Calculated properties

We ran PET-OMat-S (machine-learned potential) on tetragonal Ni2Al3 in I4/mmm, tetragonal (-2.4% uniaxial strain along [100]) and found that its volume is 13 Å³ per atom.

When RbNa2Cu3P2 in R-3m is calculated with HSE06 hybrid DFT, the computed smallest direct gap is 1.490 eV and the hole mass (harmonic mean over directions) is 0.444 m_e.

We ran r2SCAN meta-GGA on Y4AuZn in P4/mmm (-1.2% biaxial strain in the (001) plane) and found that its density of states within about 0.2 eV of the Fermi level is 1.279 states/eV per atom, its energy relative to the unstrained cell is 2.396 meV/atom and its mean in-plane stress, positive in tension is -1.201 GPa.

When BeZnSe2 in Pmc21 is calculated with PBEsol+D3(BJ), the computed smallest direct gap is 2.215 eV.

When rhombohedral MgPb5Se6 in R32, rhombohedral is calculated with r2SCAN0, the computed band gap is 2.2 eV.

When rhombohedral Sn2HfGeO6 in R3, rhombohedral is calculated with r2SCAN+rVV10, the hole mass (harmonic mean over directions) is 0.473 m_e.

We ran DFT (PBEsol) on orthorhombic Ca8Zn6AlCd in Cmmm, orthorhombic and found that its density of states within about 0.4 eV of the Fermi level is 0.647 states/eV per atom.

We ran r2SCAN meta-GGA on YCu2BiO2Se2 in Cm and found that its energy of formation is -1.5 eV per atom.